Within LAK on r2SCAN geometries, an H atom (neighbours Zn at 1.76 Å (which has 4 O), Zn at 1.77 Å (5 O); nearest O at 2.29 and 2.39 Å) with the most spin in its sphere at an O vacancy holding two H (charge +1; as two H on metals; the missing O was bonded to 2 In and 2 Zn; nearest metals Zn at 1.9 Å, In at 2.1 Å, In at 2.3 Å, Zn at 3.0 Å and Zn at 3.4 Å) in amorphous In-Zn oxide (In:Zn = 1:2) (remark: a learned potential made the glass; this form is never the stable one in HSE06) is found to have a net s spin on the atom (in its PAW sphere) of 0.196 electrons. Br atom adsorbed on the Si-terminated Mo5Si3(110) surface was studied in optB88-vdW//rev-vdW-DF2 (remark: the same calculation in rev-vdW-DF2 missed its lab check on binding energies), where its harmonic free energy of adsorption at 10 Pa (200 °C) equals -2.46 eV, its harmonic free energy of adsorption at 10 Pa (300 °C) equals -2.25 eV and its harmonic free energy of adsorption at 10 Pa (400 °C) equals -2.05 eV. Within RPBE on rescaled PBEsol geometries, a freestanding (111) thin film (t = 1.4 nm) of cubic cobalt metal (Fm-3m) (7 ML thick) is found to have a largest atomic magnetic moment of 1.77 μB, a lowest atomic magnetic moment (negative if opposed to the largest) of 1.70 μB and a net sum of the atomic magnetic moments (per 7-atom cell) of 12.10 μB. The reaction CoCp(CO)2 → C7H4CoO2* + H* (by C-H scission; CoCp(CO)2 = dicarbonyl(cyclopentadienyl)cobalt) at a full inhibitor layer of bis(dimethylamino)dimethylsilane (bound by SiMe2(NMe2)2 → SiC6H17N2* + ½ H2; 1.9 per nm²) on clean ruthenium (0001) surface (1.57 nm² supercell, gas pressure 10 Pa) was studied in transition-state theory on rev-vdW-DF2//r2SCAN+rVV10 (remark: not checked against measurements; an unconfirmed saddle; the inhibitors move aside, over an unknown barrier; with estimated vibrations), where its log10 of the rate constant of the reaction from the adsorbed state in s⁻¹ (250 °C) equals -0.2. Within r2SCAN+rVV10, the reaction Si-CH3 + NH3 → Si-NH2 + CH4 of one molecule with one Si-CH3 bond in methyl-terminated OSG (SiCOH) with Me/Si ≈ 0.33 (Si30C10O55H30 cell) (single typical site: bond length 1.83 Å, Si under attack with 3 O and 1 C neighbors, departing C with 3 H and 1 Si neighbors and angles to the bond of 108°, 112° and 113°) (remark: the glass is a bond-switching model) is found to have a zero-point correction to the energy of the molecule beside the bond before it reacts (relative to the free gas and the empty glass) of 0.07 eV, a zero-point correction to the transition-state energy (relative to the free gas and the empty glass) of -0.06 eV and a zero-point correction to the reaction energy (from the free gas and the empty glass, with the by-product removed to the gas) of -0.01 eV. Co5/Pt(111) (unreacted with the surface) was studied in r2SCAN+rVV10 (remark: this method missed its lab check), where its energy of the heaped or upright form less the flat-lying form equals 0.89 eV. Within detailed balance with unit sticking on r2SCAN+rVV10//rev-vdW-DF2, Pt(PF3)4 on the Si-terminated PtSi(011) surface (axes b < a < c) (remark: the same calculation in rev-vdW-DF2 missed its lab check on binding energies) is found to have a log10 of the desorption rate constant in s⁻¹ (200 °C) of 10.9, a log10 of the desorption rate constant in s⁻¹ (300 °C) of 11.9 and a log10 of the desorption rate constant in s⁻¹ (400 °C) of 12.6. substitutional N on the O site in amorphous In-Ga-O (In:Ga = 1:1) (oxygen position formerly bound to one gallium (2.02 Å) and three indium atoms (2.09, 2.17, 2.33 Å)) was studied in HSE06 (remark: a learned potential made the glass; not checked against measurements, and a related check on crystals missed; a single hole may be bound too weakly; one site in one model), where its transition level below conduction band (+1/0) equals 1.20 eV, its transition level below conduction band (0/-1) equals 1.74 eV, its transition level above valence band (+1/0) equals 1.64 eV and its transition level above valence band (0/-1) equals 1.10 eV. Within rev-vdW-DF2, Rh(cyclo[CCHCHCHCH])(CH2CHCHCH2) adsorbed on Rh(211) (remark: this method missed its lab check) is found to have a formation energy (against Rh(s), CH4(g) and H2(g)) of 6.63 eV. perovskite (CaTiO3)_8 containing 1 Ti-site Ta and 1 O-site N (lowest-energy config. found, stress = 0, SG P1, pseudocubic a ≤ b ≤ c, single domain, 0 K, const. strain) was studied in PBEsol (remark: the same calculation in r2SCAN+rVV10 missed its lab check; functionals disagree on how polar it is; seems to include a switch that may be irreversible; the cell is polar, so this may be a frozen ferroelectric's response; r2SCAN+rVV10 overestimates undoped CaTiO3's permittivity), where its permittivity between fields of ±1 MV/cm (along b) equals 169, its polarization induced by 1 MV/cm (along b, in the stiffer sense) equals 12.31 μC/cm², its energy density stored at 1 MV/cm (along b, in the stiffer sense) equals 5.01 J/cm³, its polarization induced by 1 MV/cm (along b, in the softer sense) equals 17.47 μC/cm² and its energy density stored at 1 MV/cm (along b, in the softer sense) equals 4.05 J/cm³. Within HSE06 on r2SCAN geometries, an In atom (bonded to 5 O; 2.49 Å from the defect) at an O vacancy holding two H (charge 0; as two H on metals; the missing O was bonded to 1 Ga and 3 Zn; nearest metals Zn at 1.7 Å, Zn at 1.9 Å, Zn at 2.5 Å, Ga at 3.1 Å and In at 3.4 Å) in amorphous InGaZnO4 (remark: such values missed their lab check, which had only other elements; a learned potential made the glass) is found to have a quadrupole coupling C_Q of ¹¹⁵In of 262 MHz. Within ωB97M-V//ωB97X-D3(BJ), the gas-phase electron-impact dissociative ionization BiF5 + e⁻ → F⁺ + BiF4 + 2e⁻ (remark: not checked against measurements) is found to have a thermochemical threshold energy at 0 K of 19.94 eV.